| Formula | Symmetry | System | Functional | Result |
|---|---|---|---|---|
| ordered ZnSe0.75S0.25 | P-43m, cubic | - | PBEsol | max. Γ phonon freq. (computed cell) 286.8 cm^-1; excess enthalpy over a mechanical mixture of F-43m ZnS and F-43m ZnSe 7.294 meV/atom |
| Au2 Sb1 Se1 | Cm, monoclinic | - | PET-OMAD-S (machine-learned potential) | max. Γ phonon freq. (computed cell) 152.6 cm^-1 |
| C1 Ti1 | I4/mmm, tetragonal | - | MACE-MPA-0 (machine-learned potential) | max. Γ phonon freq. (computed cell) 595.4 cm^-1 |
| Ag1 Br1 Cl2 Pb1 | Pm, monoclinic | - | PET-MAD-S 1.6 (machine-learned potential) | max. Γ phonon freq. (computed cell) 209.3 cm^-1; excess enthalpy over a mechanical mixture of Pm AgPbBr3 and Pm AgPbCl3 -0.918 meV/atom |
| Cl6 Cs1 Fr2 I3 | C2/m, monoclinic | - | r2SCAN | max. Γ phonon freq. (computed cell) 261.5 cm^-1; excess enthalpy over a mechanical mixture of R-3m FrICl2 and R-3m CsICl2 0.217 meV/atom |
| Al1 Ga1 In2 N2 P2 | Amm2, orthorhombic | - | PET-OMAD-S (machine-learned potential) | max. Γ phonon freq. (computed cell) 519.1 cm^-1; excess enthalpy over a mechanical mixture of Amm2 Ga3AlN2P2 and Amm2 In3AlN2P2 -2.412 meV/atom |
| Au1 S2 Y1 | P2/m, monoclinic | - | r2SCAN | max. Γ phonon freq. (computed cell) 337.8 cm^-1 |
| stannite-type Ag2ZnGeSe4 | - | - | r2SCAN | max. Γ phonon freq. (computed cell) 271.3 cm^-1 |
| Mg1 S1 | I-4m2, tetragonal | in the MnS lattice | AM05 | max. Γ phonon freq. (computed cell) 431.4 cm^-1 |
| Ag3 Al1 Ga2 Li3 Sc3 | Imm2, orthorhombic | - | r2SCAN | max. Γ phonon freq. (computed cell) 396.6 cm^-1; excess enthalpy over a mechanical mixture of F-43m LiScAgAl and F-43m LiScAgGa 0.023 meV/atom |
| PbHg2ZnTe2S2 | Pmm2 | - | PET-MAD-S 1.6+D3(BJ) (machine-learned potential) | max. Γ phonon freq. (computed cell) 248.9 cm^-1 |
| Cl6 K2 Sn1 | P-3m1, trigonal | - | r2SCAN | max. Γ phonon freq. (computed cell) 311.1 cm^-1 |